DFT results

We ran LAK on r2SCAN geometries on rhombohedral InGaZnO4 (R3m) with Ge substituting for 25% of the Zn (3.1×10²¹ dopants per cm³) (ordered uncharged dopants of point symmetry m, crystal with separate gallium and zinc layers, r2SCAN-optimized lattice of the undoped material, spin-orbit effects ignored) (remark: not checked against measurements; the host is distorted throughout the cell; the valence band edge is ill-defined) and found that its shift on doping of the fourth-lowest level into which the valence band edge splits is 1.024 eV and its spectral weight of the fourth-lowest level into which the valence band edge splits is 9 %.